First-principles data

amorphous SiO₂ bearing 4.1 OH groups per square nanometer, surface O atom (bonded to Si, and to Mo of the adsorbate; accepting an H bond from O; 0.6 Å below the adsorbate-free surface's top heavy atom) beside the adsorbed product of the step O-H* + O-Mo(NtBu)2(NMe2)* → (O)2Mo(NtBu)2* + HNMe2 (earlier: Mo(NtBu)2(NMe2)2 binds at O-H and loses NMe2 as HNMe2), adsorbed at a surface density of 0.69 × 10¹⁴ per cm² by PBEsol ΔSCF on r2SCAN+rVV10 geometries (remark: its lab check passed, but had no case like this; one small patch, and a learned potential made the glass; the surface is metastable, as it has a lower form; the product may have lower forms) -> BE(O 1s) relative to E_vac of the surface prior to adsorption (single-line experimental calibration) 537.31 eV, O 1s binding energy shift relative to the substrate peak -0.85 eV
amorphous HfO₂ bearing 6.7 OH groups per square nanometer, O atom (bonded to C, and to 2 Hf of the surface) of intact adsorbed MeCHO, adsorbed at a surface density of 0.84 × 10¹⁴ per cm² by r2SCAN ΔSCF on r2SCAN+rVV10 geometries (remark: its lab check passed, but had no case like this; one small patch, and a learned potential made the glass; a bond of the surface opens) -> BE(O 1s) relative to E_vac of the surface prior to adsorption (single-line experimental calibration) 535.92 eV, O 1s binding energy shift relative to the substrate peak 1.57 eV, initial-state term of ΔEB(O 1s) relative to the substrate line 0.85 eV, final-state term of ΔEB(O 1s) relative to the substrate peak 0.72 eV
Al₂O₃ (amorphous, 7.2 surface F per nm²), O atom (bonded to C, and to Al of the surface) of intact adsorbed CoCp(CO)2, adsorbed at a surface density of 0.90 × 10¹⁴ per cm² by r2SCAN ΔSCF on r2SCAN+rVV10 geometries (remark: its lab check passed, but had no case like this; one small patch, and a learned potential made the glass; the surface is metastable, as it has a lower form; a bond of the surface opens) -> BE(O 1s) relative to E_vac of the surface prior to adsorption (single-line experimental calibration) 540.11 eV, O 1s binding energy shift relative to the substrate peak 2.39 eV, initial-state term of ΔEB(O 1s) relative to the substrate line 2.43 eV, final-state term of ΔEB(O 1s) relative to the substrate peak -0.04 eV